Formula	System	Theory	Remark	log10 of the unblocked reaction probability per gas-surface encounter at 300 °C (no blocking by the layer)
ethyl-to-ethylidene step CpRu(CO)2Et* → CpRu(CO)2(CHCH3)* + H* on Ru(10-15) with a precoverage of 8.9 CO per square nanometre	1.69 nm² of surface per periodic cell	harmonic transition-state theory on rev-vdW-DF2	this method missed its lab check on clean surfaces' barriers; any barrier to entering the layer is left out; may be too fast, as any rise to the separated fragments isn't counted	0.0
the reaction CH3CH(CH3)OH* → CH3CH(CH3)O* + H* on Ir(111) precovered with 2.9 CH2CHCH2 per nm²	1.03 nm² cell	harmonic transition-state theory on rev-vdW-DF2	this method missed its lab check on clean surfaces' barriers; any barrier to entering the layer is left out; may be too fast, as any rise to the separated fragments isn't counted	-2.8